Simulation summary

| crystal | space group | system | method | remark | enthalpy relative to the C2/m structure [meV/atom] |
|---|---|---|---|---|---|
| CrBr2 | P42/mnm | at 3 GPa | PET-OMat-S (machine-learned potential) | doubtful: it includes the strain energy of another functional's geometry | 9.26 |
| selenium (Se) | #221 | at a pressure of 1 GPa | LAK | doubtful: it includes the strain energy of another functional's geometry | 60.89 |